First-principles data

Within DFT (r2SCAN), monoclinic Co₂Cu₂Ni₃ [Cm, #8] is found to have a volumetric mass density of 9.171 g cm⁻³, an average nearest-neighbor distance ⟨dNN⟩ of 2.449 Å, a cell length a of 7.980 Å, a b of 3.560 Å, a unit cell dimension c of 5.392 Å and a lattice parameter β (conventional cell) of 95.54 deg.
Ag8In2Sb [C2/m] was studied in DFT (r2SCAN), where its volumetric mass density equals 9.195 g cm⁻³, its average nearest-neighbor distance ⟨dNN⟩ equals 2.798 Å, its cell length a equals 7.785 Å, its b equals 13.59 Å, its unit cell dimension c equals 5.108 Å and its lattice parameter β (conventional cell) equals 125.8 deg.
Within DFT (PBEsol), trigonal K₂PuCl₆ [P3̄m1, #164] is found to have a volumetric mass density of 3.461 g cm⁻³, an average nearest-neighbor distance ⟨dNN⟩ of 2.756 Å, a cell length a of 7.164 Å, a unit cell dimension c of 5.774 Å and an average nearest-neighbor distance at the 12-coordinate K site of 3.546 Å.
MgLaNi4 [F-43m] (+3% biaxial strain in the (001) plane) was studied in DFT (r2SCAN), where its volumetric mass density equals 7.283 g cm⁻³, its average nearest-neighbor distance ⟨dNN⟩ equals 2.592 Å, its minimum distance from Mg to its nearest neighbors equals 2.850 Å, its largest Mg–ligand distance in the first coordination shell equals 3.091 Å and its strain perpendicular to the (001) plane equals -3.304 %.
Within DFT (PBEsol), BaSrHf2O6 [P4/mmm] is found to have a volumetric mass density of 8.044 g cm⁻³, an average nearest-neighbor distance ⟨dNN⟩ of 2.223 Å, a cell length a of 4.121 Å, a unit cell dimension c of 8.241 Å and an average nearest-neighbor distance at the 6-coordinate Hf site of 2.060 Å.
Within DFT (PBEsol), hcp Li is found to have a volumetric mass density of 0.574 g cm⁻³, an average nearest-neighbor distance ⟨dNN⟩ of 3.047 Å, a cell length a of 3.047 Å, a unit cell dimension c of 4.991 Å and a closest interatomic contact involving lithium of 3.047 Å. Experiment gives Li (P63/mmc) a density of 0.544 g/cm³ (hcp, 78 K, X-ray diffraction) and a = 3.111 Å (β (A3, hcp), below 78 K).
Within DFT (r2SCAN), tetragonal Ru₄Cu [I4/m, #87] is found to have a volumetric mass density of 11.69 g cm⁻³, an average nearest-neighbor distance ⟨dNN⟩ of 2.632 Å, a cell length a of 5.970 Å, a unit cell dimension c of 3.728 Å and an average nearest-neighbor distance at the 12-coordinate Ru site of 2.659 Å.
trigonal GeC [P3m1, #156] was studied in DFT (r2SCAN), where its volumetric mass density equals 5.421 g cm⁻³, its average nearest-neighbor distance ⟨dNN⟩ equals 1.870 Å, its cell length a equals 2.890 Å, its unit cell dimension c equals 10.76 Å and its average distance from the Ge site to its first coordination shell equals 1.935 Å.
Within DFT (r2SCAN), orthorhombic PbBe₃S₃Se [Pmm2, #25] is found to have a volumetric mass density of 4.467 g cm⁻³, an average nearest-neighbor distance ⟨dNN⟩ of 2.241 Å, a cell length a of 3.641 Å, a b of 3.643 Å, a unit cell dimension c of 11.47 Å and an average nearest-neighbor distance at the 4-coordinate Pb site of 2.817 Å.
Within DFT (r2SCAN), Sc6PSb5 [C2/m] is found to have a volumetric mass density of 5.170 g cm⁻³, an average nearest-neighbor distance ⟨dNN⟩ of 2.813 Å, a cell length a of 7.111 Å, a b of 12.29 Å, a unit cell dimension c of 7.094 Å and a lattice parameter β (conventional cell) of 109.6 deg.
PdCo2Sn4 [R-3m] was studied in DFT (r2SCAN), where its volumetric mass density equals 8.808 g cm⁻³, its average nearest-neighbor distance ⟨dNN⟩ equals 2.607 Å, its cell length a equals 4.083 Å, its unit cell dimension c equals 27.38 Å and its average nearest-neighbor distance at the 8-coordinate Co site equals 2.640 Å.
triclinic Co₂Cu₂Ni [P1̄, #2] (61% unlike-species pairs, P1̄ ordering) was studied in DFT (PBEsol), where its volumetric mass density equals 9.373 g cm⁻³, its average nearest-neighbor distance ⟨dNN⟩ equals 2.424 Å, its cell length a equals 4.277 Å, its b equals 4.329 Å and its unit cell dimension c equals 6.518 Å.